{"formula": "Y2Pd9Te", "sg": "P4/mmm, No. 123", "case": "Bi substitutional on Y, on 1 of 4 sublattice sites", "xc": "HSE06", "electronic density of states near the Fermi level (within about 0.4 eV) [states/eV per atom]": 0.338}
{"formula": "Sr3Cu2O5", "sg": "Immm, No. 71", "case": "F substitutional on O (site 2 of 3), on 1 of 25 sublattice sites", "xc": "r²SCAN+D4", "electronic density of states near the Fermi level (within about 0.4 eV) [states/eV per atom]": 0.191}
{"formula": "Co4Pt5", "sg": "I4/mmm, No. 139", "case": "Ga substitutional on Pt (next to 8 Co and 4 Pt), on 1 of 15 sublattice sites", "xc": "r²SCAN", "electronic density of states near the Fermi level (within about 0.4 eV) [states/eV per atom]": 0.752, "spin polarisation near the Fermi level [%]": -57.06, "total magnetization of the cell [Bohr magnetons]": 28.3, "largest local magnetic moment (spin contribution) [Bohr magnetons]": 2.151}
{"formula": "Ba2Cu3O5", "sg": "C2/m, No. 12", "case": "Zn substitutional on Cu (4-fold site), on 1 of 15 sublattice sites", "xc": "r²SCAN", "electronic density of states near the Fermi level (within about 0.4 eV) [states/eV per atom]": 0.280}
{"formula": "ScTiMn4", "sg": "F-43m, No. 216", "case": "neutral Ti antisite on the Sc site, 24-atom simulation cell", "xc": "AM05", "electronic density of states near the Fermi level (within about 0.4 eV) [states/eV per atom]": 1.258, "spin polarisation near the Fermi level [%]": 26.92, "total magnetization of the cell [Bohr magnetons]": 8.846, "largest local magnetic moment (spin contribution) [Bohr magnetons]": 0.689}
{"formula": "AgSn4", "sg": "Ccce, No. 68", "xc": "HSE06", "electronic density of states near the Fermi level (within about 0.4 eV) [states/eV per atom]": 0.407}
{"formula": "Mn3Co", "sg": "P6_3/mmc, No. 194", "case": "Ni substitutional on Mn, on 1 of 18 sublattice sites", "xc": "PBEsol", "electronic density of states near the Fermi level (within about 0.4 eV) [states/eV per atom]": 1.096}
{"formula": "Nb6ON5", "sg": "I4/mmm", "xc": "SOGGA", "electronic density of states near the Fermi level (within about 0.4 eV) [states/eV per atom]": 0.596}